Simulation summary

rSCAN predicts that lead diselenide (PbSe₂) [Fd3̄m] has an electronic DOS in a window of about ±0.4 eV centered on the Fermi energy of 0.681 states/eV per atom.